Crystal  Space group  System  Functional  Remark  Surface energy [J/m²]
CsAlO2  Fd-3m  (111) surface  DFT (r2SCAN)  -  0.96
LiSiB  F-43m  (311) surface  DFT (r2SCAN)  may be polar  2.02
Zn₂SiTe₄(102) surface  #82  -  r2SCAN+rVV10  -  0.55
CaNi₄O₈(011̄8) surface  #166  -  DFT (r2SCAN)  -  0.91
Mn2CoSi  I-4m2  (101) surface  DFT (r2SCAN)  -  2.09
SrGa₄Se₇(100) surface  #31  -  DFT (r2SCAN)  -  0.45
MnCo₂Ga₃(103) surface  #123  -  DFT (r2SCAN)  -  1.35
SmCo₄Cu(101̄1) surface  #187  -  DFT (r2SCAN)  -  1.84
bismuth sodium titanate(101̄4) surface  #146  -  DFT (r2SCAN)  -  1.01
TlSe-type InGaTe2  I4/mcm  (321) surface  DFT (r2SCAN)  -  0.21
YMoFe₁₁(112) surface  #44  -  DFT (r2SCAN)  -  2.31
Fe₅Co₄Ge(401) surface  #12  -  DFT (r2SCAN)  -  2.55
L12 ScAl3  Pm-3m  (100) surface  DFT (r2SCAN)  -  1.44
half-Heusler NbCoSb(110) surface  #216  -  DFT (r2SCAN)  -  1.10
Fe₅AlSi₄(110) surface  #123  no spin  DFT (r2SCAN)  -  2.30
Zn₂VO₄(211) surface  #74  -  DFT (r2SCAN)  may be polar  1.07